First-principles data

Calculations on MgCrPuO6 in P-31c, #163 with r2SCAN+U yield a sizes of spin moments (with spin-orbit coupling, Cr) of 2.13 μB, a sizes of spin moments (with spin-orbit coupling, Pu) of 1.88 μB, a sizes of spin moments (with spin-orbit coupling, O) of 0.15 μB and a net spin moment (with spin-orbit coupling) of 3.92 μB per formula unit.
With r²SCAN, we obtain for CrRhPt2 in I4/mmm a sizes of spin moments (with spin-orbit coupling, Cr) of 2.97 μB and a sizes of spin moments (with spin-orbit coupling, Rh) of 0.28 μB.
Calculations on NiPd2Pt3 in C2/c, #15 with r²SCAN yield a sizes of spin moments (with spin-orbit coupling, Ni) of 1.21 μB, a sizes of spin moments (with spin-orbit coupling, Pd) of 0.21 μB, a sizes of spin moments (with spin-orbit coupling, Pt) of 0.25 μB and a net spin moment (with spin-orbit coupling) of 2.27 μB per formula unit.
Calculations on BaSr2IrO6 in P21/c with r²SCAN yield a sizes of spin moments (with spin-orbit coupling, Ir) of 1.13 μB and a sizes of spin moments (with spin-orbit coupling, O) of 0.15 μB.
Calculations on Na3U2TiS6 in C2/m, #12 with r²SCAN yield a sizes of spin moments (with spin-orbit coupling, U) of 2.17 μB, a sizes of spin moments (with spin-orbit coupling, Ti) of 1.27 μB and a net spin moment (with spin-orbit coupling) of 6.77 μB per formula unit.
Calculations on CrSb2O2Se3 in I4/mmm with r²SCAN yield a sizes of spin moments (with spin-orbit coupling, Cr) of 2.99 μB.
Calculations on orthorhombic BiCrO3 with r2SCAN+U yield a sizes of spin moments (with spin-orbit coupling, Cr) of 2.41 μB.
Calculations on CeVSb3 in Pbcm, #57 with r2SCAN+rVV10 yield a sizes of spin moments (with spin-orbit coupling, Ce) of 0.90 μB, a sizes of spin moments (with spin-orbit coupling, V) of 2.01 μB and a net spin moment (with spin-orbit coupling) of 0.43 μB per formula unit.
Calculations on Ca2InIrO6 in P2_1/c, #14 with r²SCAN yield a sizes of spin moments (with spin-orbit coupling, Ir) of 0.71 μB.
Calculations on Li2USnCl8 in P-1, #2 with r2SCAN+U yield a sizes of spin moments (with spin-orbit coupling, U) of 1.76 μB and a net spin moment (with spin-orbit coupling) of 1.90 μB per formula unit.
With r²SCAN, we obtain for TiTaCo2Ir2Zn2 in P-4m2, #115 a sizes of spin moments (with spin-orbit coupling, Co) of 1.36 μB.
With r2SCAN+U, we obtain for BaFeAtO6 in P312, #149 a sizes of spin moments (with spin-orbit coupling, Fe) of 4.00 μB.
Calculations on CeAc2N3 in Cmc2_1, #36 with r²SCAN yield a sizes of spin moments (with spin-orbit coupling, Ce) of 0.69 μB.
Calculations on Ra2TaMoO6 in Fm-3m, #225 with r2SCAN+U yield a sizes of spin moments (with spin-orbit coupling, Mo) of 1.74 μB.
With r²SCAN, we obtain for Rb5Pu3O12 in P-62m, #189 a sizes of spin moments (with spin-orbit coupling, Pu) of 1.49 μB and a net spin moment (with spin-orbit coupling) of 4.61 μB per formula unit.
With r2SCAN+U+rVV10, we obtain for Cu2AuBr8 in C2/m, #12 a sizes of spin moments (with spin-orbit coupling, Cu) of 0.26 μB and a net spin moment (with spin-orbit coupling) of 0.98 μB per formula unit.
Calculations on Cs2NpBr6 in Fm-3m, #225 with r2SCAN+rVV10 yield a sizes of spin moments (with spin-orbit coupling, Np) of 2.82 μB.
With r²SCAN, we obtain for FeNi2Ir3 in C2/m, #12 a sizes of spin moments (with spin-orbit coupling, Fe) of 3.18 μB and a sizes of spin moments (with spin-orbit coupling, Ni) of 0.66 μB.
Calculations on ZrTiAu6 in C2/m with r²SCAN yield a sizes of spin moments (with spin-orbit coupling, Ti) of 0.66 μB.
Calculations on RaAgF4 in I4/mcm, #140 with r²SCAN yield a sizes of spin moments (with spin-orbit coupling, Ag) of 0.56 μB.
With r²SCAN, we obtain for Na3Sc2USe6 in C2/m a sizes of spin moments (with spin-orbit coupling, U) of 2.45 μB and a net spin moment (with spin-orbit coupling) of 2.87 μB per formula unit.
With r2SCAN+U, we obtain for KTl2PuCl6 in P2_1/c, #14 a sizes of spin moments (with spin-orbit coupling, Pu) of 4.55 μB and a net spin moment (with spin-orbit coupling) of 4.85 μB per formula unit.
Calculations on La6ReO12 in R-3, #148 with r²SCAN yield a sizes of spin moments (with spin-orbit coupling, Re) of 0.40 μB and a net spin moment (with spin-orbit coupling) of 0.88 μB per formula unit.
Calculations on FrPuSbO6 in C2/m, #12 with r²SCAN yield a sizes of spin moments (with spin-orbit coupling, Pu) of 1.79 μB and a net spin moment (with spin-orbit coupling) of 1.87 μB per formula unit.
Calculations on HfFeSb in P-62m, #189 with r²SCAN yield a sizes of spin moments (with spin-orbit coupling, Fe) of 2.37 μB.
With r²SCAN, we obtain for Co4Ni15Pt in P4/mmm, #123 a sizes of spin moments (with spin-orbit coupling, Co) of 2.04 μB, a sizes of spin moments (with spin-orbit coupling, Pt) of 0.29 μB and a net spin moment (with spin-orbit coupling) of 18.72 μB per formula unit.
Calculations on Ni2RhPt in P4/mmm, #123 with r²SCAN yield a sizes of spin moments (with spin-orbit coupling, Ni) of 0.98 μB, a sizes of spin moments (with spin-orbit coupling, Rh) of 0.96 μB, a sizes of spin moments (with spin-orbit coupling, Pt) of 0.32 μB and a net spin moment (with spin-orbit coupling) of 3.07 μB per formula unit.
Calculations on Ba3Yb2MoO9 in P-3m1 with r²SCAN yield a sizes of spin moments (with spin-orbit coupling, Yb) of 0.86 μB.
Calculations on Ca2AgHgF8 in P-1, #2 with r²SCAN yield a sizes of spin moments (with spin-orbit coupling, Ag) of 0.58 μB.
Calculations on HfCr6Ga6 in Imm2 with r²SCAN yield a sizes of spin moments (with spin-orbit coupling, Cr) of 2.74 μB.
With r²SCAN, we obtain for Ta3V2Ga3 in P6_3/mcm, #193 a sizes of spin moments (with spin-orbit coupling, V) of 1.22 μB.
With r²SCAN, we obtain for Cd2PdPuO6 in C2/m a sizes of spin moments (with spin-orbit coupling, Pu) of 1.81 μB.